Computed values

WC run on (010)-oriented GaNbO4 surface [P2/c], 5.6 Å thick film (remark: doubtful: the cells may differ in a second way, such as a distortion that only some of them made, so their differences needn't come from the stated change) finished: electron affinity χ = 3.81 eV
HSE06 run on PdF4 [Fdd2], (100) surface, 11.5 Å film finished: electron affinity χ = 8.55 eV
r2SCAN run on AgCuGeSe3 [Cc], (010) surface, 18.1 Å film finished: electron affinity χ = 4.88 eV
r2SCAN run on (010)-oriented Ga3NPAs surface [Imm2], 3.7 Å thick film finished: electron affinity χ = 4.04 eV
PBEsol+D3 run on CsBrF6 [R-3m], (11-20) surface, 11.5 Å film finished: electron affinity χ = 4.32 eV
r²SCAN+D3(BJ) run on Bi2Te3 [Pnma], 2D sheet, number of layers: 1 finished: electron affinity χ = 4.08 eV [measured: Bi2Te3 (R-3m): electron affinity 5.2 eV]
r²SCAN+rVV10 run on (110)-oriented BeTlCl3 surface [C2/m], 20.4 Å thick film finished: electron affinity χ = 2.65 eV
r²SCAN+D3(BJ)-ATM run on (100)-oriented KLiZnTe2 surface [I-4m2], 13.0 Å thick film finished: electron affinity χ = 2.66 eV
r²SCAN+D3(BJ) run on BiIn3Te6 [P2_1/m], 2D sheet, number of layers: 1 finished: electron affinity χ = 4.25 eV
LDA run on GaAl4N5 [I-4], (100) surface, 10.4 Å film finished: electron affinity χ = 5.22 eV
TM run on CuPdBiSe3 [P212121], (001) surface, 20.0 Å film finished: electron affinity χ = 4.31 eV
LDA run on RhSbSe4 [C2/m], 2D sheet, 2-layer-thick film finished: electron affinity χ = 5.02 eV
vdW-DF2 run on (010)-oriented CuIrS2 surface [P2_1/m], 12.5 Å thick film finished: electron affinity χ = 5.30 eV
LDA run on ZnS2C2O6F6 [R-3], sheet, 1 layer finished: electron affinity χ = 1.92 eV
r2SCAN run on (11-20)-oriented Rb4BeP2 surface [R-3m], 5.7 Å thick film finished: electron affinity χ = 0.95 eV
HLE17 run on (010)-oriented BaHOBr surface [Pnma], 10.8 Å thick film finished: electron affinity χ = 1.60 eV